Ge3Pt4SiTe4 [R3], temperature: 300, bands: hse06, carriers: holes, doping: 19; r2SCAN's bands fitted to HSE06's (with spin-orbit coupling); band gap of the bands used, in HSE06 with spin-orbit coupling 0.58 eV
Ga2In2Te9Tl2 [P-4], temperature: 600, bands: hse06, carriers: electrons, doping: 19; r2SCAN's bands fitted to HSE06's (with spin-orbit coupling); band gap of the bands used, in HSE06 with spin-orbit coupling 1.26 eV
BeCuGaSe3 [Cm]; r2SCAN's bands fitted to HSE06's (with spin-orbit coupling); band gap of the bands used, in HSE06 with spin-orbit coupling 1.77 eV
Cd2GeP4Sn [I-4]; r2SCAN's bands fitted to HSE06's (with spin-orbit coupling); band gap of the bands used, in HSE06 with spin-orbit coupling 1.44 eV
AlGaK2Sn4 [Cc], temperature: 600, bands: hse06, carriers: holes, doping: 19; r2SCAN's bands fitted to HSE06's (with spin-orbit coupling); band gap of the bands used, in HSE06 with spin-orbit coupling 0.62 eV
Ca6HNSn2 [Fm-3m], temperature: 600, bands: hse06, carriers: holes, doping: 19; r2SCAN's bands fitted to HSE06's (with spin-orbit coupling); band gap of the bands used, in HSE06 with spin-orbit coupling 0.92 eV
Ge3Pt4Sb2Te3 [R3], temperature: 300, bands: hse06, carriers: holes, doping: 19; r2SCAN's bands fitted to HSE06's (with spin-orbit coupling); band gap of the bands used, in HSE06 with spin-orbit coupling 0.40 eV
Ge2SbTe2 [R3m], temperature: 300, bands: hse06, carriers: electrons, doping: 19; r2SCAN's bands fitted to HSE06's (with spin-orbit coupling); band gap of the bands used, in HSE06 with spin-orbit coupling 0.16 eV
AuCdCuSiTe4 [I-4], temperature: 600, bands: hse06, carriers: electrons, doping: 19; r2SCAN's bands fitted to HSE06's (with spin-orbit coupling); band gap of the bands used, in HSE06 with spin-orbit coupling 1.03 eV
Cs2NiTe2 [Pbam], temperature: 600, bands: hse06, carriers: electrons, doping: 21; r2SCAN's bands fitted to HSE06's (with spin-orbit coupling); band gap of the bands used, in HSE06 with spin-orbit coupling 1.71 eV
WRe2Te4 [P-1], temperature: 600, bands: hse06, carriers: electrons, doping: 19; r2SCAN's bands fitted to HSE06's (with spin-orbit coupling); band gap of the bands used, in HSE06 with spin-orbit coupling 0.73 eV
CoGeTa [F-43m], temperature: 300, bands: hse06, carriers: holes, doping: 19; r2SCAN's bands fitted to HSE06's (with spin-orbit coupling); band gap of the bands used, in HSE06 with spin-orbit coupling 1.72 eV